First-principles data

[HSE06] alpha-TeO2 [P4_12_12, #92], Pd at an interstitial site (Pd_{i}) (remark: a lower state may be missing; this method missed its lab check on levels): zero phonon line (hole capture at charge 0) = 2.17 eV, relaxation energy (hole capture at charge 0) = 1.33 eV, mean phonon energy (hole capture at charge 0) = 35 meV, lower bound on the Huang Rhys factor (hole capture at charge 0) = 37.7, classical barrier to nonradiative capture (hole capture at charge 0) = 0.13 eV, emission peak if radiative (hole capture at charge 0) = 0.84 eV
[HSE06] wurtzite CdS, Rh dopant on a Cd site (Rh_{Cd}): zero phonon line (electron capture at charge +1) = 1.82 eV, relaxation energy (electron capture at charge +1) = 0.44 eV, mean phonon energy (electron capture at charge +1) = 34 meV, lower bound on the Huang Rhys factor (electron capture at charge +1) = 13.0, classical barrier to nonradiative capture (electron capture at charge +1) = 1.09 eV, emission peak if radiative (electron capture at charge +1) = 1.38 eV
[r²SCAN+rVV10 with HSE06 band edges] 3R-MoS2 [R3m], Ce on Mo's site (remark: not checked against measurements): zero phonon line (electron capture at charge -1) = 0.91 eV, relaxation energy (electron capture at charge -1) = 0.04 eV, emission width at 300 K (electron capture at charge -1) = 0.10 eV
[HSE06] Zn2SnO4 [P4_122, #91], Mo at an interstitial site (Mo_{i}) (remark: a lower state may be missing; the guest may have taken a host atom's site; this method missed its lab check on levels): zero phonon line (hole capture at charge +3) = 1.80 eV, relaxation energy (hole capture at charge +3) = 1.03 eV, mean phonon energy (hole capture at charge +3) = 67 meV, lower bound on the Huang Rhys factor (hole capture at charge +3) = 15.4, classical barrier to nonradiative capture (hole capture at charge +3) = 0.14 eV, emission peak if radiative (hole capture at charge +3) = 0.77 eV
[r²SCAN+rVV10 with HSE06 band edges] stibnite Sb2S3, Nb dopant on a Sb site (Nb_{Sb}), 4c site, 5-fold coordinated by sulfur, average site–S distance 2.70 Å: zero phonon line (hole capture at charge +1) = 1.09 eV, relaxation energy (hole capture at charge +1) = 0.32 eV, mean phonon energy (hole capture at charge +1) = 27 meV, lower bound on the Huang Rhys factor (hole capture at charge +1) = 11.6, classical barrier to nonradiative capture (hole capture at charge +1) = 0.48 eV, emission width at 300 K (hole capture at charge +1) = 0.31 eV
[DD-RSH-CAM] ordered Hf0.5Zr0.5O2 [P2_1, #4], Au dopant on a Hf site (Au_{Hf}), ordered alloy: zero phonon line (electron capture at charge -1) = 3.37 eV, relaxation energy (electron capture at charge -1) = 1.44 eV, mean phonon energy (electron capture at charge -1) = 74 meV, lower bound on the Huang Rhys factor (electron capture at charge -1) = 19.4, classical barrier to nonradiative capture (electron capture at charge -1) = 0.65 eV, emission peak if radiative (electron capture at charge -1) = 1.94 eV
[r²SCAN with HSE06 band edges] ZrSiO4 [I41/amd], Ge on Zr's site: zero phonon line (hole capture at charge -2) = 3.79 eV, relaxation energy (hole capture at charge -2) = 1.03 eV, mean phonon energy (hole capture at charge -2) = 72 meV, lower bound on the Huang Rhys factor (hole capture at charge -2) = 14.2, classical barrier to nonradiative capture (hole capture at charge -2) = 1.86 eV, emission width at 300 K (hole capture at charge -2) = 0.68 eV
[r²SCAN with HSE06 band edges] Pb2ZrTiO6 [R3m, #160], Ir dopant on a Ti site (Ir_{Ti}): zero phonon line (electron capture at charge 0) = 2.07 eV, relaxation energy (electron capture at charge 0) = 0.59 eV, mean phonon energy (electron capture at charge 0) = 70 meV, lower bound on the Huang Rhys factor (electron capture at charge 0) = 8.5, classical barrier to nonradiative capture (electron capture at charge 0) = 0.92 eV, emission width at 300 K (electron capture at charge 0) = 0.51 eV
[HSE06] zinc-blende ZnS [F-43m, #216], Cr dopant on a Zn site (Cr_{Zn}) (remark: this method missed its lab check on levels): zero phonon line (electron capture at charge +1) = 2.49 eV, relaxation energy (electron capture at charge +1) = 0.45 eV, mean phonon energy (electron capture at charge +1) = 36 meV, lower bound on the Huang Rhys factor (electron capture at charge +1) = 12.7, classical barrier to nonradiative capture (electron capture at charge +1) = 2.27 eV, emission peak if radiative (electron capture at charge +1) = 2.03 eV
[r²SCAN with HSE06 band edges] zinc-blende BP, Li dopant on a B site (Li_{B}): zero phonon line (electron capture at charge 0) = 1.18 eV, relaxation energy (electron capture at charge 0) = 0.11 eV, mean phonon energy (electron capture at charge 0) = 82 meV, lower bound on the Huang Rhys factor (electron capture at charge 0) = 1.3, classical barrier to nonradiative capture (electron capture at charge 0) = 2.66 eV, emission width at 300 K (electron capture at charge 0) = 0.23 eV
[DD-RSH-CAM] ordered Mg0.5Zn0.5O [Pmc2_1, #26], Au dopant on a Mg site (Au_{Mg}), ordered alloy (remark: this method missed its lab check on levels): zero phonon line (hole capture at charge -1) = 3.28 eV, relaxation energy (hole capture at charge -1) = 0.99 eV, mean phonon energy (hole capture at charge -1) = 48 meV, lower bound on the Huang Rhys factor (hole capture at charge -1) = 20.5, classical barrier to nonradiative capture (hole capture at charge -1) = 1.31 eV, emission peak if radiative (hole capture at charge -1) = 2.28 eV
[DD-RSH-CAM] Al8SbAs7 [F-43m], Pb on Al's site, an ordered alloy, on the 16e site with 4 As neighbours at a mean 2.48 Å (remark: this method missed its lab check on levels): zero phonon line (hole capture at charge 0) = 1.31 eV, relaxation energy (hole capture at charge 0) = 0.20 eV, mean phonon energy (hole capture at charge 0) = 33 meV, lower bound on the Huang Rhys factor (hole capture at charge 0) = 6.0, classical barrier to nonradiative capture (hole capture at charge 0) = 1.57 eV, emission peak if radiative (hole capture at charge 0) = 1.11 eV
[DD-RSH-CAM] 2H-MoTe2 [P6_3/mmc, #194], Gd dopant on a Mo site (Gd_{Mo}) (remark: the carriers may be the host's own; this method missed its lab check on levels): zero phonon line (electron capture at charge 0) = 0.76 eV, relaxation energy (electron capture at charge 0) = 0.09 eV, mean phonon energy (electron capture at charge 0) = 17 meV, lower bound on the Huang Rhys factor (electron capture at charge 0) = 5.2, classical barrier to nonradiative capture (electron capture at charge 0) = 1.28 eV, emission peak if radiative (electron capture at charge 0) = 0.68 eV
[r²SCAN+rVV10 with HSE06 band edges] galena (PbS) [Fm-3m, #225], Rh dopant on a Pb site (Rh_{Pb}) (remark: this method missed its lab check on levels): zero phonon line (hole capture at charge -2) = 0.58 eV, relaxation energy (hole capture at charge -2) = 0.41 eV, mean phonon energy (hole capture at charge -2) = 17 meV, lower bound on the Huang Rhys factor (hole capture at charge -2) = 24.4, classical barrier to nonradiative capture (hole capture at charge -2) = 0.02 eV
[DD-RSH-CAM] ordered AlSb0.75As0.25 [P-43m, #215], Ta at an interstitial site (Ta_{i}), ordered alloy (remark: a lower state may be missing; this method missed its lab check on levels): zero phonon line (hole capture at charge +1) = 0.84 eV, relaxation energy (hole capture at charge +1) = 0.12 eV, mean phonon energy (hole capture at charge +1) = 33 meV, lower bound on the Huang Rhys factor (hole capture at charge +1) = 3.5, classical barrier to nonradiative capture (hole capture at charge +1) = 1.12 eV, emission peak if radiative (hole capture at charge +1) = 0.72 eV
[r²SCAN+rVV10 with HSE06 band edges] cristobalite-like GeSe2 [I-42d, #122], B dopant on a Se site (B_{Se}) (remark: a charge may not be stable): zero phonon line (hole capture at charge -2) = 1.76 eV, relaxation energy (hole capture at charge -2) = 0.39 eV, emission width at 300 K (hole capture at charge -2) = 0.34 eV
[HSE06] α-quartz GeO2 [P3_121, #152], Rh dopant on a Ge site (Rh_{Ge}): zero phonon line (electron capture at charge +1) = 3.29 eV, relaxation energy (electron capture at charge +1) = 1.29 eV, mean phonon energy (electron capture at charge +1) = 85 meV, classical barrier to nonradiative capture (electron capture at charge +1) = 0.77 eV, emission peak if radiative (electron capture at charge +1) = 2.00 eV, emission width at 300 K (electron capture at charge +1) = 0.81 eV
[HSE06] Mg3CdTe4 [P-43m], interstitial Pd, an ordered alloy (remark: a lower state may be missing; this method missed its lab check on levels): zero phonon line (electron capture at charge +1) = 2.28 eV, relaxation energy (electron capture at charge +1) = 0.28 eV, mean phonon energy (electron capture at charge +1) = 24 meV, lower bound on the Huang Rhys factor (electron capture at charge +1) = 11.5, classical barrier to nonradiative capture (electron capture at charge +1) = 3.59 eV, emission peak if radiative (electron capture at charge +1) = 2.00 eV
[DD-RSH-CAM] Te-I, N at an interstitial site (N_{i}) (remark: an unsure finite-size correction; a lower state may be missing; this method missed its lab check on levels): zero phonon line (electron capture at charge 0) = 0.23 eV
[HSE06] ordered AlSb0.5As0.5 [P-4m2, #115], Ge dopant on a Sb site (Ge_{Sb}), ordered alloy (remark: not converged with the cell's size; not checked against measurements): zero phonon line (electron capture at charge 0) = 1.12 eV, relaxation energy (electron capture at charge 0) = 0.26 eV, mean phonon energy (electron capture at charge 0) = 37 meV, lower bound on the Huang Rhys factor (electron capture at charge 0) = 7.2, classical barrier to nonradiative capture (electron capture at charge 0) = 0.69 eV, emission peak if radiative (electron capture at charge 0) = 0.85 eV
[HSE06] ordered Mg₀.₅Zn₀.₅Se [No. 115], K on the Zn site, chemically ordered alloy (remark: a lower state may be missing; a charge may not be stable; not checked against measurements): zero phonon line (electron capture at charge 0) = 2.45 eV, relaxation energy (electron capture at charge 0) = 0.39 eV, mean phonon energy (electron capture at charge 0) = 26 meV, lower bound on the Huang Rhys factor (electron capture at charge 0) = 15.0, classical barrier to nonradiative capture (electron capture at charge 0) = 2.70 eV, emission peak if radiative (electron capture at charge 0) = 2.06 eV
[r²SCAN+rVV10 with HSE06 band edges] ordered InAs0.25P0.75 [P-43m, #215], Fe at an interstitial site (Fe_{i}), ordered alloy (remark: a lower state may be missing): zero phonon line (electron capture at charge +2) = 0.64 eV
[DD-RSH-CAM] ordered Ga0.75Al0.25P [P-43m, #215], Rh dopant on a Ga site (Rh_{Ga}), ordered alloy (remark: a lower state may be missing): zero phonon line (electron capture at charge +1) = 1.77 eV, relaxation energy (electron capture at charge +1) = 0.26 eV, mean phonon energy (electron capture at charge +1) = 28 meV, lower bound on the Huang Rhys factor (electron capture at charge +1) = 9.3, classical barrier to nonradiative capture (electron capture at charge +1) = 2.16 eV, emission peak if radiative (electron capture at charge +1) = 1.51 eV
[DD-RSH-CAM] cubic BAs [F-43m, #216], Rh dopant on a B site (Rh_{B}): zero phonon line (electron capture at charge +1) = 1.16 eV, relaxation energy (electron capture at charge +1) = 0.39 eV, mean phonon energy (electron capture at charge +1) = 31 meV, lower bound on the Huang Rhys factor (electron capture at charge +1) = 12.6, classical barrier to nonradiative capture (electron capture at charge +1) = 0.37 eV, emission peak if radiative (electron capture at charge +1) = 0.77 eV
[HSE06] rhombohedral perovskite LaAlO3, Ag dopant on an Al site (Ag_{Al}): zero phonon line (hole capture at charge -2) = 3.04 eV, relaxation energy (hole capture at charge -2) = 1.71 eV, mean phonon energy (hole capture at charge -2) = 44 meV, lower bound on the Huang Rhys factor (hole capture at charge -2) = 38.9, classical barrier to nonradiative capture (hole capture at charge -2) = 0.26 eV, emission peak if radiative (hole capture at charge -2) = 1.33 eV
[HSE06] ordered In0.5Al0.5P [P-4m2, #115], Cr dopant on an In site (Cr_{In}) (remark: this method missed its lab check on levels): zero phonon line (electron capture at charge 0) = 1.25 eV, relaxation energy (electron capture at charge 0) = 0.22 eV, mean phonon energy (electron capture at charge 0) = 38 meV, lower bound on the Huang Rhys factor (electron capture at charge 0) = 5.6, classical barrier to nonradiative capture (electron capture at charge 0) = 1.25 eV, emission peak if radiative (electron capture at charge 0) = 1.04 eV
[HSE06] ordered Ga0.875Al0.125As [F-43m, #216], Fe dopant on a Ga site (Fe_{Ga}), ordered alloy, 24g site, 4 As neighbours at a mean 2.46 Å (remark: this method missed its lab check on levels): zero phonon line (electron capture at charge 0) = 1.06 eV, relaxation energy (electron capture at charge 0) = 0.08 eV, emission peak if radiative (electron capture at charge 0) = 0.99 eV, emission width at 300 K (electron capture at charge 0) = 0.15 eV
[r²SCAN with HSE06 band edges] cubic SrTiO3 [Pm-3m, #221], Ce dopant on a Sr site (Ce_{Sr}) (remark: not checked against measurements): zero phonon line (hole capture at charge +1) = 1.93 eV, relaxation energy (hole capture at charge +1) = 0.76 eV, mean phonon energy (hole capture at charge +1) = 60 meV, lower bound on the Huang Rhys factor (hole capture at charge +1) = 12.5, classical barrier to nonradiative capture (hole capture at charge +1) = 0.45 eV, emission width at 300 K (hole capture at charge +1) = 0.56 eV
[HSE06] zinc-blende CdTe [F-43m, #216], Bi dopant on a Te site (Bi_{Te}) (remark: not checked against measurements): zero phonon line (electron capture at charge 0) = 0.98 eV, relaxation energy (electron capture at charge 0) = 0.32 eV, mean phonon energy (electron capture at charge 0) = 15 meV, lower bound on the Huang Rhys factor (electron capture at charge 0) = 21.6, classical barrier to nonradiative capture (electron capture at charge 0) = 0.33 eV, emission peak if radiative (electron capture at charge 0) = 0.66 eV
[HSE06] GaAl7N8 [Cm], Ba on Al's site, an ordered alloy, on the 2a site with 4 N neighbours at a mean 1.90 Å (remark: a lower state may be missing; not checked against measurements): zero phonon line (electron capture at charge 0) = 3.65 eV, relaxation energy (electron capture at charge 0) = 0.77 eV, mean phonon energy (electron capture at charge 0) = 67 meV, lower bound on the Huang Rhys factor (electron capture at charge 0) = 11.6, classical barrier to nonradiative capture (electron capture at charge 0) = 2.68 eV, emission peak if radiative (electron capture at charge 0) = 2.88 eV
[HSE06] cubic La2O3 [Ia-3, #206], Cu at an interstitial site (Cu_{i}) (remark: a lower state may be missing; the carriers may be the host's own; this method missed its lab check on levels): zero phonon line (electron capture at charge +2) = 3.78 eV, relaxation energy (electron capture at charge +2) = 1.18 eV, mean phonon energy (electron capture at charge +2) = 56 meV, lower bound on the Huang Rhys factor (electron capture at charge +2) = 20.9, classical barrier to nonradiative capture (electron capture at charge +2) = 1.43 eV, emission peak if radiative (electron capture at charge +2) = 2.60 eV
[HSE06] BN [F-43m, #216], Ta at an interstitial site (Ta_{i}) (remark: a lower state may be missing; not converged with the cell's size; the guest may have taken a host atom's site; this method missed its lab check on levels): zero phonon line (hole capture at charge 0) = 3.57 eV, relaxation energy (hole capture at charge 0) = 0.83 eV, mean phonon energy (hole capture at charge 0) = 78 meV, lower bound on the Huang Rhys factor (hole capture at charge 0) = 10.7, classical barrier to nonradiative capture (hole capture at charge 0) = 2.24 eV, emission peak if radiative (hole capture at charge 0) = 2.73 eV